Computed values

We ran PBEsol on Br3 La2 N1 (space group Ibam) (P = 3 GPa) and found that its hole conductivity effective mass (directional harmonic mean) is 0.722 m₀.

We ran PBEsol on F4 Pd1 Sr1 (space group I4/mcm) (using the BaPdF4 cell parameters) (remark: doubtful) and found that its hole conductivity effective mass (directional harmonic mean) is 5.491 m₀.

When Cd3Br4Cl2 (space group P-1) is calculated with rev-vdW-DF2 (remark: doubtful), the hole conductivity effective mass (directional harmonic mean) is 1.173 m₀.

When Al2 Mg1 O6 Si1 (space group P-3m1) (under biaxial strain of +3% in the (0001) plane, other dimensions fixed) is calculated with PBE+D3(BJ), the hole conductivity effective mass (directional harmonic mean) is 1.317 m₀, the strain energy is 23.64 meV atom⁻¹ and the average in-plane stress (σxx + σyy)/2 (tensile > 0) is 11.69 GPa.